- adsorbed Al(C2H5)3 on Al-terminated Al3Ta(110) carrying 5.7 pre-adsorbed Br per nm², lateral cell area: 1.4 nm²: rev-vdW-DF2 (remark: an adsorbed state may be short-lived) shortest C-Al distance (adsorbate C, surface Al) 2.09 angstrom, maximum Al–C bond distance in the adsorbate 2.33 angstrom, maximum C–C bond distance in the adsorbate 1.54 angstrom
- cyclo[C(CH3)CH2CH2CH2CH2] adsorbate on Al-terminated D023-ZrAl3(110): rev-vdW-DF2 shortest C-Al distance (adsorbate C, surface Al) 2.07 angstrom, maximum C–C bond distance in the adsorbate 1.55 angstrom
- COH adsorbed on Al/Cu-terminated η2-CuAl(001) (axes b < c < a): rev-vdW-DF2 shortest C-Al distance (adsorbate C, surface Al) 1.99 angstrom, shortest C-Cu distance (adsorbate C, surface Cu) 2.18 angstrom, shortest O-Al distance (adsorbate O, surface Al) 1.97 angstrom, length of the C–O bond in the adsorbed state 1.56 angstrom, length of the O–H bond in the adsorbed state 0.98 angstrom
- CH3C(CH3)N adsorbed on the Al-terminated Ni2Al3(10-11) surface: rev-vdW-DF2 shortest C-Al distance (adsorbate C, surface Al) 2.07 angstrom, shortest N-Al distance (adsorbate N, surface Al) 1.94 angstrom, C–C bond length in the adsorbate 1.52 angstrom, length of the C–N bond in the adsorbed state 1.52 angstrom
- GaMe3 adsorbed on hydroxylated α-Al2O3(1-102), with 4.1 terminal OH and 4.1 bridging OH per nm², molecularly adsorbed at 0.82 per nm²: r²SCAN+rVV10 shortest adsorbate–surface C–Al distance 2.34 angstrom, shortest adsorbate–surface Ga–O distance 2.06 angstrom, largest change in Ga–C bond distance upon adsorption 0.058 angstrom
- CH3 adsorbed on (110)-oriented, Al/Rh-terminated RhAl after predeposition of 9.9 Al atoms per nm², lateral cell area: 1.01 nm²: rev-vdW-DF2 shortest C-Al distance (adsorbate C, surface Al) 1.97 angstrom, length of the C–H bond in the adsorbed state 1.10 angstrom
- CH2CHNCH2 adsorbed on the Al-terminated NiAl(100) surface: rev-vdW-DF2 shortest C-Al distance (adsorbate C, surface Al) 2.05 angstrom, shortest N-Al distance (adsorbate N, surface Al) 2.00 angstrom, length of the C–H bond in the adsorbed state 1.10 angstrom, C–C bond length in the adsorbate 1.44 angstrom, maximum C–N bond distance in the adsorbate 1.47 angstrom